Calculated properties

Task: estimate the ωB97X-D3(BJ) result for gaseous RhF(CO)2⁻ (doublet, anion of: dicarbonylfluororhodium).
Answer: ZPVE 0.451 eV, minimum harmonic frequency ω_min 51 cm^-1 and maximum harmonic wavenumber ν̃_max 2017 cm^-1

Task: estimate the PBEsol + Landauer transport result for the Ti-on-Al substitutional defect at a CsCl-type RuAl Σ5 (310)[001] symmetric tilt CSL boundary (with 1.18 solute atoms per square nanometre) (remark: the same calculation in r2SCAN missed its lab check on pure metals' clean boundaries; the solute hardly binds there; the solute's site lies off the boundary plane; may not be converged).
Answer: change in specific resistance relative to the clean grain boundary 0.030 fΩ m², AR 2.28 fΩ m², mean electron reflectance 74.9 % and Landauer G/A 0.3292 ×10¹⁵ S/m²

Q: What does BEEF-vdW on rescaled rev-vdW-DF2 geometries give for outward hopping of F atoms at the Al3Sc(111) surface with Al/Sc termination (areal density 1.1 F atoms/nm², from the strongest binding site no more than 2.15 Å below the surface to the strongest one on it) (remark: not checked against measurements)?
A: The overall electronic energy barrier (w/o ZPVE) is 0.09 eV.

Task: estimate the r2SCAN result for the Σ3 (11-1)/(-1-15)[1-10] asymmetric tilt grain boundary in fcc Al.
Answer: shortest Al–Al interatomic distance 2.70 Å

Q: What does scalar-relativistic MP2 give for a single gas-phase pair of neutral Co and Rh atoms (lowest potential curve found, separated-atom asymptote set to zero) (remark: not checked against measurements; less sure, as one determinant describes the pair poorly)?
A: The E_int at R = 1.8 Å is -1.285 eV and the E_int at R = 2 Å is -1.586 eV.

Task: estimate the LDA result for NaCl-type GaN with 16.7% Ca and 16.7% Zr substitution on the cation sublattice (cell and ions relaxed to zero stress, single Ga32Ca8Zr8N48 SQS cell) (remark: the same calculation in r2SCAN+rVV10 missed its lab check).
Answer: E − Ewz 342.0 meV per formula unit

Q: What does r2SCAN+rVV10 give for the reaction RuCp2 → Ru(C5H5)* + C5H5* (dissociative adsorption) on clean Ta(110) (1.23 nm² supercell)?
A: The change in zero-point energy from the separated reactants to the product is -0.14 eV.

Task: estimate the LDA result for Y,Si-codoped polar orthorhombic (Pca2_1) ZrO2 with Y on 6.25% and Si on 3.12% of the cation sites and compensating vacancies on 1.56% of the O sites (mechanically free, single Zr29Y2SiO63 SQS, monodomain, long axis as 1, polarization as 3, sign of P taken from the fluorite reference) (remark: not checked against measurements).
Answer: C11 349 GPa, C22 380 GPa, C33 376 GPa, C23 135 GPa, C13 128 GPa and C12 150 GPa